First-principles data

PBEsol predicts that trigonal Ni2Be3Si (P-3m1) has a magnetic moment of 0.00 μB per atom.
r2SCAN predicts that orthorhombic Y2AlGe2 (Immm) has a magnetic moment of 0.00 μB per atom.